formula & space group & system & method & remark & change in work of separation per Sn solute atom vs. the undoped crystal, without surface relaxation [eV] & peak cohesive stress in unrelaxed cleavage, approximated by the stress at r2SCAN's peak-stress opening [GPa] & relative change in maximum cleavage stress with respect to the pristine crystal, estimated at the separation where the r²SCAN traction peaks [%] \\
\hline
Cu & Fm-3m & cleavage through a sheet of Sn on Cu sites in the (111) plane, 2.01 Sn per nm² or 1 per 9 primitive cells of the plane, neutral cell, cut between atomic planes 2.06 Å apart & PBEsol on rescaled r²SCAN geometries & not checked against measurements & -1.05 & 21.6 & -9.0 \\